We ran r2SCAN+rVV10 on Cs₅BiHfO₃ (Cmc2₁, no. 36) and found that its ρ is 4.99 g/cm³, its E_hull (compound itself excluded from the hull) is 118 meV per atom and its crystal binding energy relative to isolated atoms is 3.92 eV/atom.

When CaSnTe2 (R-3m) is calculated with r2SCAN+rVV10, the ρ is 5.35 g/cm³ and the crystal binding energy relative to isolated atoms is 3.75 eV/atom.